Computed values

At the r2SCAN-D4/SMD//B3LYP-D4 level, the aqueous cleavage of the Si-O bond of Si(OH)3-OB(OH)3⁻ (a cluster model of borosilicate glass) by F⁻ (3 further explicit waters, etchant at 1 mol/L, associative path) (remark: this method missed its lab check; in ωB97M-V/SMD it lies below a neighboring minimum, so is no barrier from that side; continuum solvation is poor at so high a charge) shows a ΔG‡(TS2, H transfer) measured from the separated reactants at 25 °C of 57.2 kJ mol⁻¹. According to ωB97M-V/SMD//B3LYP-D4, Si–N bond rupture in the Si(OSiH3)2(NH2)-NHSiH3 cluster model of silicon oxynitride on acid hydrolysis by H3O⁺ in aqueous medium (3 additional explicit water molecules, 1 M etchant, associative mechanism) (remark: this method missed its lab check; in ωB97M-V/SMD it lies below a neighboring minimum, so is no barrier from that side) has a ΔG‡(TS2, H transfer) measured from the separated reactants at 25 °C of 14.2 kJ mol⁻¹. According to ωB97M-V/C-PCM//B3LYP-D4, the aqueous cleavage of the Si-Sb bond of SiH2(OH)-SbH2 (a cluster model of antimony-doped silicon) by HF (3 additional explicit water molecules, 1 M etchant, associative mechanism) (remark: this method missed its lab check; in ωB97M-V/SMD it lies below a neighboring minimum, so is no barrier from that side) has a Gibbs free energy of TS2 (Si–Sb bond cleavage) relative to the separated reactants at 25 °C of 43.4 kJ mol⁻¹ and a relative Gibbs energy of the third transition state (hydrogen transfer, 25 °C, separated reactants = 0) of 25.7 kJ mol⁻¹. According to ωB97M-V/SMD//B3LYP-D4, the Si–N scission reaction between F⁻ and a water-solvated silicon nitride cluster (Si(NHSiH3)(NH2)2-NHSiH3) (3 additional explicit water molecules, 1 M etchant, associative mechanism) (remark: this method missed its lab check; in ωB97M-V/SMD it lies below a neighboring minimum, so is no barrier from that side) has a ΔG‡(TS2, H transfer) measured from the separated reactants at 25 °C of 70.4 kJ mol⁻¹. At the ωB97M-V/C-PCM//B3LYP-D4 level, Si–O bond cleavage in SiH3-OH by F⁻ in aqueous solution (3 additional explicit water molecules, 1 M etchant, associative mechanism) (remark: this method missed its lab check; no saddle was found, so a constrained structure stands in for it) shows a ΔG‡ of the second TS (Si–O scission with H transfer, 25 °C) measured from the separated reactants of 84.5 kJ mol⁻¹. According to LC-ωPBE-D3(BJ)/SMD//B3LYP-D4, the aqueous cleavage of the Si-O bond of Si(NH2)(OH)2-OSiH3 (a cluster model of silicon oxynitride) by acid hydrolysis with H3O⁺ (3 further explicit waters, etchant at 1 mol/L, associative path) (remark: this method missed its lab check; in ωB97M-V/SMD it lies below a neighboring minimum, so is no barrier from that side) has a ΔG‡(TS2, H transfer) measured from the separated reactants at 25 °C of -3.0 kJ mol⁻¹. At the LC-ωPBE-D3(BJ)/SMD//B3LYP-D4 level, aqueous Si–Si hydrolysis of the silicon model cluster SiH(SiH3)2–SiH3 (extra explicit H2O: 3, medium: pure water, mechanism: direct with no adduct) (remark: this method missed its lab check; in ωB97M-V/SMD it lies below a neighboring minimum, so is no barrier from that side) shows a ΔG(TS2, 2 H transfers) vs. separated reactants at 25 °C of 138.9 kJ mol⁻¹. At the PBE0-D3(BJ)/SMD//B3LYP-D4 level, Si–O bond cleavage in Si(OSiH3)(OH)2-OSiH3 (a cluster model of SiO2) by HF in aqueous solution (4 additional explicit water molecules, 1 M etchant, associative mechanism) (remark: this method missed its lab check; in ωB97M-V/SMD it lies below a neighboring minimum, so is no barrier from that side) shows a ΔG‡(TS2, H transfer) measured from the separated reactants at 25 °C of 47.3 kJ mol⁻¹ and a Gibbs free energy of TS3 (Si-O bond cleavage) relative to the separated reactants at 25 °C of 49.8 kJ mol⁻¹. At the ωB97M-V/SMD//B3LYP-D4 level, H3O⁺-assisted cleavage of the Hf–N bond in Hf(OH)3-NHHf(OH)3 (a model cluster for the oxidized hafnium nitride surface) by HF in water (3 more waters included explicitly, 1 mol dm⁻³ etchant with its components already associated, metal first takes up the new ligand) (remark: this method missed its lab check; no saddle was found, so a constrained structure stands in for it; includes the metal's uptake of water; the metal may hold too few waters; forms with a further bridge, which can be much lower, were left out) shows a Gibbs free energy of TS2 (Hf–N bond cleavage) relative to the separated reactants at 25 °C of -178.8 kJ mol⁻¹. At the ωB97M-V/C-PCM//B3LYP-D4 level, aqueous germanium–hydrogen bond oxidation in the GeH(SiH3)(OH)–H cluster model of SiGe with HO2⁻ as the oxidizing agent (3 more waters included explicitly, 1 mol dm⁻³ etchant, oxidation proceeds stepwise) (remark: this method missed its lab check; probably too high, as this functional overestimates saddles with a long O-O bond) shows a ΔG(isolated reactants → TS2) at 25 °C (H-O forms while Ge-H and O-O break in TS2) of 112.1 kJ mol⁻¹. According to r2SCAN-D4/SMD//B3LYP-D4, the aqueous cleavage of the Si-Si bond of SiH3-SiH3 (a cluster model of silicon) by water (3 further explicit waters, in pure water, direct path with no adduct) (remark: this method missed its lab check; in ωB97M-V/SMD it lies below a neighboring minimum, so is no barrier from that side) has a ΔG(TS2, 2 H transfers) vs. separated reactants at 25 °C of 94.7 kJ mol⁻¹. According to PBE0-D3(BJ)/SMD//B3LYP-D4, the aqueous cleavage of the Si-N bond of Si(NHSiH3)2F-NHSiH3 (a cluster model of silicon nitride) by water (helped by NH4⁺) (3 additional explicit water molecules, 1 M etchant, associative mechanism) (remark: this method missed its lab check; in ωB97M-V/SMD it lies below a neighboring minimum, so is no barrier from that side) has a ΔG‡(TS2, H transfer) measured from the separated reactants at 25 °C of 65.2 kJ mol⁻¹ and a ΔG(TS3, 2 H transfers) vs. separated reactants at 25 °C of 58.4 kJ mol⁻¹. According to PBE0-D3(BJ)/SMD//B3LYP-D4, the aqueous cleavage of the Si-Si bond of SiH2(SiH3)-SiH3 (a cluster model of silicon) by OH⁻ with N(CH3)4⁺ (3 further explicit waters, etchant at 1 mol/L, its parts already together, associative path) (remark: this method missed its lab check; no saddle was found, so a constrained structure stands in for it) has a Gibbs free energy of TS2 (Si–Si bond cleavage) relative to the separated reactants at 25 °C of 59.7 kJ mol⁻¹. According to ωB97M-V/C-PCM//B3LYP-D4, the aqueous cleavage of the Si-N bond of Si(NHSiH3)(OSiH3)(OH)-NHSiH3 (a cluster model of silicon oxynitride) by water (helped by H3PO4) (3 further explicit waters, etchant at 1 mol/L, associative path) (remark: this method missed its lab check; in ωB97M-V/SMD it lies below a neighboring minimum, so is no barrier from that side) has a ΔG‡(TS2, H transfer) measured from the separated reactants at 25 °C of 32.6 kJ mol⁻¹. According to ωB97M-V/SMD//B3LYP-D4, aqueous-phase Ge–Cl hydrolysis of Ge(OH)3-Cl by H2O (3 additional explicit water molecules, pure water, associative mechanism) (remark: this method missed its lab check; in ωB97M-V/SMD it lies below a neighboring minimum, so is no barrier from that side) has a ΔG‡(TS2, H transfer) measured from the separated reactants at 25 °C of 17.1 kJ mol⁻¹. At the r2SCAN-D4/SMD//B3LYP-D4 level, In–O bond cleavage in In(OH)2(H2O)-OIn(OH)2(H2O) (a cluster model of In2O3) by H3PO4 in aqueous solution (3 additional explicit water molecules, 1 M etchant, pathway in which the metal first binds the incoming group) (remark: this method missed its lab check; in ωB97M-V/SMD it lies below a neighboring minimum, so is no barrier from that side; includes the metal's uptake of water; the metal may hold too few waters; forms with a further bridge, which can be much lower, were left out) shows a ΔG‡(TS2, H transfer) measured from the separated reactants at 25 °C of -99.9 kJ mol⁻¹. At the PBE0-D3(BJ)/SMD//B3LYP-D4 level, Si–O bond cleavage in Si(OSiH3)2(OH)-OH (a cluster model of SiO2) by H3PO4 in aqueous solution (3 additional explicit water molecules, 1 M etchant, associative mechanism) (remark: this method missed its lab check; in ωB97M-V/SMD it lies below a neighboring minimum, so is no barrier from that side) shows a ΔG‡(TS2, H transfer) measured from the separated reactants at 25 °C of 51.2 kJ mol⁻¹. At the ωB97M-V/C-PCM//B3LYP-D4 level, the Ge-Si oxidation reaction of Ge(GeH3)(SiH3)(OH)-SiH3 (a molecular model of SiGe) with aqueous peroxyacetic acid (3 more waters included explicitly, 1 mol dm⁻³ etchant, oxidation proceeds stepwise) (remark: this method missed its lab check; in ωB97M-V/SMD it lies below a neighboring minimum, so is no barrier from that side) shows a ΔG‡(TS2, H transfer) measured from the separated reactants at 25 °C of 66.4 kJ mol⁻¹. According to r2SCAN-D4/SMD//B3LYP-D4, the aqueous cleavage of the Si-O bond of Si(OH)2F-OSiH3 (a cluster model of SiO2) by water (helped by NH4⁺) (3 additional explicit water molecules, 1 M etchant, associative mechanism) (remark: this method missed its lab check; in ωB97M-V/SMD it lies below a neighboring minimum, so is no barrier from that side) has a ΔG‡(TS2, H transfer) measured from the separated reactants at 25 °C of 38.4 kJ mol⁻¹ and a relative Gibbs energy of the third transition state (hydrogen transfer, 25 °C, separated reactants = 0) of 46.2 kJ mol⁻¹. According to r2SCAN-D4/SMD//B3LYP-D4, hydrolysis of the Si–Ge bond in the SiGe cluster model SiH3-GeH3 by H2O in aqueous solution (extra explicit H2O: 3, medium: pure water, mechanism: direct with no adduct) (remark: this method missed its lab check; in ωB97M-V/SMD it lies below a neighboring minimum, so is no barrier from that side) has a ΔG(TS2, 2 H transfers) vs. separated reactants at 25 °C of 71.5 kJ mol⁻¹. At the ωB97M-V/C-PCM//B3LYP-D4 level, the NH3-induced splitting of the Si–N bond in a water-solvated silicon nitride cluster (Si(NH2)3-NHSiH3) (3 additional explicit water molecules, 1 M etchant, associative mechanism) (remark: this method missed its lab check; in ωB97M-V/SMD it lies below a neighboring minimum, so is no barrier from that side) shows a ΔG‡(TS2, H transfer) measured from the separated reactants at 25 °C of 102.7 kJ mol⁻¹. According to ωB97M-V/C-PCM//B3LYP-D4, aqueous-phase rupture of the Si–O linkage in Si(OSiH3)(OH)2-OSiH3, a cluster mimicking SiO2, by HF2⁻ in the presence of NH4⁺ (associative route in 1 M pre-associated etchant with 3 extra explicit solvent waters) (remark: this method missed its lab check; in ωB97M-V/SMD it lies below a neighboring minimum, so is no barrier from that side) has a ΔG‡(TS2, H transfer) measured from the separated reactants at 25 °C of 36.3 kJ mol⁻¹ and a Gibbs free energy of TS3 (Si-O bond cleavage) relative to the separated reactants at 25 °C of 40.8 kJ mol⁻¹. According to ωB97M-V/C-PCM//B3LYP-D4, the aqueous oxidation of the Si-H bond of Si-H at a corner of a ten-atom cage cut from silicon and capped with H, as on a (111) face (a cluster model of silicon) by HO2⁻ (3 more waters included explicitly, 1 mol dm⁻³ etchant, oxidation proceeds stepwise) (remark: this method missed its lab check; probably too high, as this functional overestimates saddles with a long O-O bond) has a ΔG(isolated reactants → TS2) at 25 °C (H-O forms while Si-H and O-O break in TS2) of 85.1 kJ mol⁻¹. At the PBE0-D3(BJ)/SMD//B3LYP-D4 level, the cleavage of the silicon–bromine bond by aqueous F⁻ on a halogen-etched silicon surface modeled as a Si(SiH3)3–Br cluster (3 additional explicit water molecules, 1 M etchant, associative mechanism) (remark: this method missed its lab check; no saddle was found, so a constrained structure stands in for it) shows a Gibbs free energy of TS2 (Si–Br bond cleavage) relative to the separated reactants at 25 °C of 18.4 kJ mol⁻¹.